Calculated properties

Within PBE0-D3(BJ), gaseous GeMe3(OPh) is found to have a permanent electric dipole moment of 2.27 D, an orbital energy of the HOMO of -6.44 eV, a calculated ΔE_HOMO-LUMO of 6.11 eV, a zero-point energy (ZPE) of 538.4 kJ/mol, a S°(298 K) of 481 J/(mol K) and a harmonic ν̃ of the most intense IR band of 1297 1/cm.